{"formula": "wurtzite AlN", "sg": "P63mc", "case": "C on N's site next to Y on Al's site, charge 0, spin 1/2, about C3v symmetry, nucleus: Al with 4 N at 1.88 to 1.89 Å, 4.19 Å from the atom with the most spin, mean of 6 alike", "xc": "PBEsol on HSE06 geometries", "²⁷Al nuclear quadrupole coupling constant (NQCC) [MHz]": 1.13, "∫(ρ↑ − ρ↓) dV over the atom's Voronoi cell [electrons]": 0.003}
{"formula": "θ-aluminium oxide", "sg": "C2/m, #12", "case": "v_O–v_O complex, charge +1, spin 1/2, on the O site with 3 Al at a mean 1.83 Å and the O site with 3 Al at a mean 1.79 Å, about C1 symmetry, nucleus: Al with 3 O at 1.77 to 1.82 Å, 2.62 Å from the atom with the most spin", "xc": "DD-PBE0 on HSE06 geometries", "remark": "this charge is never the stable one", "²⁷Al nuclear quadrupole coupling constant (NQCC) [MHz]": 9.94, "∫(ρ↑ − ρ↓) dV over the atom's Voronoi cell [electrons]": 0.082}